DFT results

crystal & space group & system & method & result \\
\hline
ZrSe2 & P-3m1 & +1% uniaxial strain along [1-100] & PBE+D3(BJ) & energy relative to the unstrained cell 0.680 meV/atom; uniaxial stress, positive in tension 1.060 GPa \\
SrBaZr$_2$O$_6$ & P4/mmm, #123 & shear strain of +2.25% between the [001] and [100] directions & rigid-ion Morse (force field) & energy relative to the unstrained cell 1.743 meV/atom; shear stress 1.708 GPa \\
Sc$_2$AlN$_3$ & C2/m, #12 & -3% strain applied along the [100] axis & PET-MAD-S 1.6+D3(BJ) (machine-learned potential) & energy relative to the unstrained cell 13.80 meV/atom; uniaxial stress, positive in tension -14.46 GPa \\
Hf2SSe3 & P3m1 & -1% biaxial strain in the (0001) plane & optB88-vdW & energy relative to the unstrained cell 2.297 meV/atom; mean in-plane stress, positive in tension -1.510 GPa \\
CaMgZn4As4 & P2/m & +0.75% shear strain between [100] and [010] & DFT (PBE) & energy relative to the unstrained cell 0.070 meV/atom; shear stress 0.144 GPa \\
Cd4SeTe3 & P3m1 & +2% biaxial strain in the (0001) plane & PET-OMAD-S (machine-learned potential) & energy relative to the unstrained cell 5.715 meV/atom; mean in-plane stress, positive in tension 1.349 GPa \\
InGaAsSb & Pmm2 & -1.2% uniaxial strain along [100] & DFT (LDA) & energy relative to the unstrained cell 1.001 meV/atom; uniaxial stress, positive in tension -0.964 GPa \\
Sb$_4$SeTe$_5$ & C2/m, #12 & -1% strain applied along the [100] axis & PET-OMAD-S (machine-learned potential) & energy relative to the unstrained cell 0.253 meV/atom; uniaxial stress, positive in tension -0.265 GPa \\